Computed values

copper (Fm-3m), Mo at a substitutional site (Mo_{Cu}) | PBEsol on r²SCAN geometries (remark: not checked against measurements) | E_sol(Mo) vs. bulk Mo 1.84 eV